[PBEsol] tetragonal (P42/nmc) Hf0.5Zr0.5O2 with Ce on 3.12% of the cation sites, stress-free, one quasi-random Zr16Hf15CeO64 cell (remark: not checked against measurements): mean electronic dielectric constant = 5.48
[r2SCAN+rVV10] P21/c HfO2 with 6.25% of the cations replaced by Pb, charge-balanced by O vacancies at 3.12% site concentration, stress-free, one quasi-random Hf30Pb2O62 cell (remark: not checked against measurements): mean electronic dielectric constant = 4.73